| Formula | Symmetry | Case | Theory | Remark | Result | experimental value |
|---|---|---|---|---|---|---|
| WCoCa2O6 | Fm-3m, cubic | - | DFT-LDA | - | D(E) averaged from about 0.4 eV below to about 0.4 eV above E$_F$ 0.380 states/eV per atom; spin polarization near E$_F$ -51.50 %; largest atomic spin magnetic moment 2.505 μB | - |
| In$_4$Al$_3$As$_6$Sb | Cm, monoclinic | neutral In vacancy (site 1 of 4), 42-atom supercell | r2SCAN meta-GGA | - | mean outward relaxation of the nearest neighbours around the defect -0.246 Å; maximum host-atom displacement 0.305 Å | - |
| WCrMn$_4$ | F-43m, cubic | Sb incorporated on the Cr sublattice, sublattice concentration 1/4 | PBEsol+DMFT | - | highest long-lived on-site d-electron moment in the paramagnetic (PM) phase 0.844 μB; largest unscreened (instantaneous) d-shell local moment 2.262 μB | - |
| RbAmO$_2$F$_2$ | R-3m, rhombohedral | (11-20) surface plane, 8.5 Å thick | DFT (PBEsol) | - | magnetic moment 0.67 Bohr magnetons per atom | - |
| MgMnAu2 | - | (110) film, about 9 Å thick, with Cd for the outermost Mg | DFT (PBEsol) | - | D(E) averaged from about 0.2 eV below to about 0.2 eV above E$_F$ 0.490 states/eV per atom; largest atomic spin magnetic moment 4.074 μB | - |
| Sc$_2$SbTe | P6$_3$/mmc, hexagonal | (11-20) surface plane, 10.2 Å thick | HSE06 hybrid DFT | - | D(E) averaged from about 0.2 eV below to about 0.2 eV above E$_F$ 0.440 states/eV per atom | - |
| MoCo$_8$ | I4/mmm, tetragonal | neutral Mo on the Co site (next to 10 Co and 2 Mo), 27-atom supercell | DFT (PBEsol) | - | D(E) averaged from about 0.4 eV below to about 0.4 eV above E$_F$ 1.343 states/eV per atom; spin polarization near E$_F$ -31.03 %; total spin moment m$_s$ of the cell 22.68 μB; largest atomic spin magnetic moment 1.307 μB | - |
| Pt$_2$Ni$_{12}$Si$_7$ | P-6, hexagonal | - | r2SCAN meta-GGA | - | D(E) averaged from about 0.4 eV below to about 0.4 eV above E$_F$ 0.411 states/eV per atom | - |
| CsCdBr$_2$Cl | P4/mmm, tetragonal | - | DFT (PBEsol) | doubtful | directionally averaged hole effective mass (harmonic mean) 0.464 mₑ | - |
| Ru$_2$RhAl$_3$ | P-3m1, trigonal | (10-10) surface plane, 18.2 Å thick | DFT (PBEsol) | - | E$_{surf}$ 2.91 J m-2 | - |
| Mn$_2$Ge | P6$_3$/mmc, hexagonal | (10-10) surface plane, 10.7 Å thick | DFT (PBEsol) | - | magnetic moment 1.45 Bohr magnetons per atom | - |
| Ta2NiGe | P21/m | (001) surface, 13.1 Å film | r2SCAN+rVV10 | - | calculated VBM–CBM gap 0.00 eV | - |
| FePtPdNi$_5$ | P4/mmm, tetragonal | Al incorporated on the Ni sublattice (next to 4 Fe and 8 Ni), sublattice concentration 1/20 | DFT (PBEsol) | - | D(E) averaged from about 0.4 eV below to about 0.4 eV above E$_F$ 1.145 states/eV per atom; spin polarization near E$_F$ -37.93 %; total spin moment m$_s$ of the cell 23.45 μB; largest atomic spin magnetic moment 2.830 μB | - |
| HfPtAl | P31m, trigonal | neutral Pt vacancy (next to 6 Al and 3 Hf), 27-atom supercell | rev-vdW-DF2 | - | D(E) averaged from about 0.4 eV below to about 0.4 eV above E$_F$ 0.488 states/eV per atom | - |
| Cu2ZnGeTe4 | I-42m | Ta substituting for Zn, 1 in 4 | SCAN+rVV10 | doubtful: it includes the strain energy of another functional's geometry | substitution energy 2.06 eV | - |
| RuHfPb2O6 | I4/m, tetragonal | - | TM | - | magnetic moment 0.20 Bohr magnetons per atom | - |
| Ga$_8$P$_3$As$_3$Sb$_2$ | Amm2, orthorhombic | neutral As vacancy (site 1 of 2), 32-atom supercell, referenced to the pure elements | WC | doubtful: it includes the strain energy of another functional's geometry | ΔE$_f$ 2.49 eV | - |
| Co3Ge2 | R-3m | - | LDA+SOC | - | magnetic moment 0.10 Bohr magnetons per atom | - |
| LaNiSiN | P4/nmm, tetragonal | - | DFT (PBEsol) | - | incompressibility 151 GPa | - |
| Al$_2$Sn$_4$O$_{11}$ | P-1, triclinic | - | r2SCAN+D3(BJ) | - | average electron effective mass 0.30 mₑ | - |
| Hf3Au2Al | Fd-3m | - | r2SCAN meta-GGA | - | length of lattice vector a 12.24 Å | a = 12.09 Å (Ti2Ni type, alloy almost single phase, X-ray powder diffraction) |
| YSc$_4$N$_5$ | I4/m, tetragonal | (100) surface plane, 10.8 Å thick | DFT (PBEsol) | - | E$_{surf}$ 1.72 J m-2 | - |
| Ag$_3$PSe$_4$ | Pmn2$_1$, orthorhombic | In incorporated on the Ag sublattice (site 2 of 2), sublattice concentration 1/12 | DFT-LDA | doubtful: it includes the strain energy of another functional's geometry | substitution energy 0.05 eV | - |
| Sc$_2$PtSn | P2$_1$/m, monoclinic | (010) surface plane, 6.6 Å thick | MGGAC | - | D(E) averaged from about 0.2 eV below to about 0.2 eV above E$_F$ 0.500 states/eV per atom | - |